{"compound": "YGaBN3", "space_group": "P3m1, #156", "method": "r2SCAN", "directionally averaged hole effective mass (harmonic mean) [m₀]": 0.603}